First-principles data

## ZrHf$_2$SSe$_5$ (Cm, #8), +1% biaxial strain in the (001) plane
MACE-MPA-0+D3(BJ) (machine-learned potential) results
mean atomic volume: 24 A^3/atom